At the HSE12s level, Fe1 Nb1 Ta4 in No. 12 (remark: doubtful) shows an energy of mixing from Ta5Fe and Nb5Fe in the C2/m structure of -16.59 meV/atom.